compound & symmetry & functional & result \\
\hline
PtGaO4 & I4_1md & HSE06 & largest magnitude of the magnetisation integrated over one Pt-centred atomic sphere 0.31 μ_B; largest magnitude of the magnetisation integrated over one O-centred atomic sphere 0.17 μ_B \\
HfCoIrGa & F-43m & r2SCAN & ΔE_f -0.70 eV/atom \\